DFT results

formula, space group, case, functional, remark, result
monoclinic Zr6C3O2, C2/m, -, HSE06 hybrid DFT, -, density of states within about 0.4 eV of the Fermi level 0.241 states/eV per atom
trigonal MoW7Nb2Ta2, P3m1, "point defect V_W^{0} (next to 4 Ta and 4 W), 36-atom simulation cell", r2SCAN meta-GGA, -, density of states within about 0.4 eV of the Fermi level 0.558 states/eV per atom
hexagonal Ru2ZrBa3O9, P63/mmc, "point defect Pb_Ru, 1-in-4 replacement", r2SCAN meta-GGA, -, density of states within about 0.4 eV of the Fermi level 0.438 states/eV per atom
hexagonal Al5W, P6322, "point defect Fe_W, 1-in-6 replacement", WC, -, density of states within about 0.4 eV of the Fermi level 0.245 states/eV per atom
Mg2MnAu9, P4/mmm, "neutral N interstitial, 24-atom cell", rMS-RPBEl, -, density of states within about 0.4 eV of the Fermi level 0.314 states/eV per atom; spin polarisation near the Fermi level -10.93 %; net spin moment of the cell 9.279 μB; largest spin moment on one atom 4.269 μB
trigonal Mo2WZrS8, P3m1, "point defect Bi_Mo (site 2 of 2), 1-in-8 replacement", DFT-LDA, -, density of states within about 0.4 eV of the Fermi level 0.224 states/eV per atom
hexagonal AlNb4C2P, P-6m2, "point defect Si_Al, 1-in-4 replacement", r2SCAN meta-GGA, -, density of states within about 0.4 eV of the Fermi level 0.370 states/eV per atom
tetragonal Ni3La4Sb8, P-4m2, "point defect V_Ni^{0} (site 2 of 3), 30-atom simulation cell", HSEsol, doubtful, density of states within about 0.4 eV of the Fermi level 0.436 states/eV per atom
orthorhombic Sn2CuAg5, Fmm2, "point defect Au_Ag (site 2 of 5), 1-in-20 replacement", r2SCAN meta-GGA, -, density of states within about 0.4 eV of the Fermi level 0.267 states/eV per atom
rhombohedral TiHfN2, R-3m, "point defect V_Hf^{0}, 28-atom simulation cell", DFT (PBEsol), -, density of states within about 0.4 eV of the Fermi level 0.295 states/eV per atom
delta′-Ti2N, I41/amd, "V substituting for Ti, 5% V", HSEsol, -, density of states within about 0.4 eV of the Fermi level 0.312 states/eV per atom
triclinic Sn3Au5In6Ag, P1, "point defect Au_In^{0} (site 5 of 6), 30-atom simulation cell", r2SCAN+D3(BJ)-ATM, -, density of states within about 0.4 eV of the Fermi level 0.336 states/eV per atom
AgMnSe2, P-3m1, "neutral Mn-on-Ag antisite, 36-atom cell", DFT (PBEsol), -, density of states within about 0.4 eV of the Fermi level 0.529 states/eV per atom; spin polarisation near the Fermi level 30.29 %; net spin moment of the cell 41.22 μB; largest spin moment on one atom 4.271 μB
tetragonal Au4MgSr2Ge3, P-4m2, "point defect V_Au^{0} (site 3 of 3), 30-atom simulation cell", r2SCAN+rVV10, -, density of states within about 0.4 eV of the Fermi level 0.401 states/eV per atom
A15 SnNb3, -, "point defect Ni_Sn, 1-in-8 replacement", r2SCAN+rVV10, -, density of states within about 0.4 eV of the Fermi level 1.095 states/eV per atom
SmMoO4, I41/amd, -, PBEsol+SOC, -, "density of states within about 0.4 eV of the Fermi level 1.305 states/eV per atom; largest spin moment on one atom 5.336 μB; largest orbital moment on one atom, in size 2.044 μB"
trigonal PdZrSi, P31m, "point defect Al_Si (next to 6 Pd and 3 Zr), 1-in-9 replacement", MS-PBEl, -, density of states within about 0.4 eV of the Fermi level 0.484 states/eV per atom
rhombohedral PdCoGe4, R-3m, -, HSE06 hybrid DFT, -, density of states within about 0.4 eV of the Fermi level 0.252 states/eV per atom
tetragonal Ag4Mg2Sr, I4/mmm, -, DFT (PBEsol), -, density of states within about 0.4 eV of the Fermi level 0.365 states/eV per atom
rhombohedral BiFe2CaO6, R3, -, DFT (PBEsol), -, density of states within about 0.4 eV of the Fermi level 0.474 states/eV per atom; largest spin moment on one atom 2.606 μB
trigonal SnSi3, P3m1, -, DFT-LDA, -, density of states within about 0.4 eV of the Fermi level 0.119 states/eV per atom
BaAg6P2, P4/mmm, "La substituting for Ba, 1 in 4", rev-vdW-DF2, -, density of states within about 0.4 eV of the Fermi level 0.331 states/eV per atom
trigonal PtSnSSe3, P3m1, "point defect V_Pt^{0}, 24-atom simulation cell", r2SCAN+D3(BJ), -, density of states within about 0.4 eV of the Fermi level 0.163 states/eV per atom
tetragonal InPt2La2, P4/mbm, "point defect Al_In, 1-in-6 replacement", DFT (PBEsol), -, density of states within about 0.4 eV of the Fermi level 0.625 states/eV per atom
Nb3Te4, P63/m, "V substituting for Nb, 1 in 12", DFT (PBEsol), -, density of states within about 0.4 eV of the Fermi level 0.452 states/eV per atom
trigonal Co2Cu2In3Sb3, P3m1, -, DFT (PBEsol), -, density of states within about 0.4 eV of the Fermi level 0.475 states/eV per atom
cubic Cu4IrTa, F-43m, "point defect Ag_Cu, 1-in-16 replacement", r2SCAN meta-GGA, -, density of states within about 0.4 eV of the Fermi level 0.326 states/eV per atom
IrRhCuSi, F-43m, "Mn substituting for Cu, 1 in 8", HSEsol, -, density of states within about 0.4 eV of the Fermi level 0.222 states/eV per atom; spin polarisation near the Fermi level 0.34 %; net spin moment of the cell 4.701 μB; largest spin moment on one atom 4.079 μB
tetragonal CoRu3Y2Si4, P-4m2, "point defect Fe_Co, 1-in-4 replacement", HSE06 hybrid DFT, -, density of states within about 0.4 eV of the Fermi level 0.334 states/eV per atom
Ba2Au3SnSb4, C222, "Y substituting for Ba, 1 in 6", AM05, -, density of states within about 0.4 eV of the Fermi level 0.322 states/eV per atom
monoclinic Ga4Ir2Sr3, C2/m, "point defect La_Sr (15-fold site), 1-in-12 replacement", r2SCAN+SOC, -, density of states within about 0.4 eV of the Fermi level 0.565 states/eV per atom
SnSi7C2Ge6, Imm2, "neutral Sn-on-Si antisite (next to 4 Ge), 32-atom cell", HSE06 hybrid DFT, -, density of states within about 0.4 eV of the Fermi level 0.131 states/eV per atom